DFT results

gas-phase reaction AlMe3(NMe3) → AlMe3 + NMe3 / a collision-limit estimate on r2SCAN-D4//PBE0-D3(BJ) (remark: not checked against measurements) / maximum possible log10 k∞ at 200 °C, k∞ in s⁻¹: 6.3 / maximum possible log10 k∞ at 300 °C, k∞ in s⁻¹: 8.4 / maximum possible log10 k∞ at 400 °C, k∞ in s⁻¹: 9.8
a-InGaZnO4 (low density, 5.53 g/cc), Zn atom (bonded to 4 O at 1.91 to 2.09 Å), no defects, quench #2 / r2SCAN with semicore states (remark: such values missed their lab check; a learned potential made the glass) / ⁶⁷Zn quadrupole coupling constant (C_Q): 24.4 MHz